Computed values

DFT-PBEsol run on Cu3AsS4 (I-42m), Sn substituting for S, 1 in 16 finished: D(E) averaged from about 0.4 eV below to about 0.4 eV above EF = 0.314 states/eV per atom
SOGGA run on D019 WIr3, iridium-site cobalt, 1-in-18 replacement finished: D(E) averaged from about 0.4 eV below to about 0.4 eV above EF = 0.592 states/eV per atom